Formula	Symmetry	System	Method	First-inflection energy of the cobalt K absorption edge with a full 1s core hole [eV]	Full-core-hole first-peak position in Co 1s XAS [eV]	Full-core-hole (FCH) Co 1s photoabsorption cross section at the lowest-energy peak [Mb]	Co K-edge XANES main peak position with a full core hole [eV]
K₁₆CoMo₇O₃₂ (potassium cobalt molybdenum oxide)	Pm	element: Co, hole: whole	r2SCAN, with a whole hole	7718.8	7719.4	0.0234	7747.3